DFT results

Q: What does RPBE on r2SCAN geometries give for Au_Ti in a-TiB2 (site average) (remark: not checked against measurements; a learned potential made the glass; other atoms move most in some hops; some hops don't start from their lowest state; some hops differ from the host atom's; some hops end in hardly any well; sites were chosen for an easy hop of the host's atom)?
A: The activation energy of the vacancy hop relative to that of Ti itself (difference in barriers minus vacancy binding) is -1.07 eV.

Q: What does PBEsol on r2SCAN geometries give for B on Ti's site in amorphous Ru50Ti50 (mean over sites) (remark: the same calculation in r2SCAN missed its lab check; a learned potential made the glass; only 1 site gave a value; sites were chosen for an easy hop of the host's atom)?
A: The activation energy of the vacancy hop relative to that of Ti itself (difference in barriers minus vacancy binding) is -1.20 eV.